DFT results

According to evGW0 from r²SCAN, SbO(PO4) (space group C2/c) has a least direct gap by evGW0 of 6.39 eV.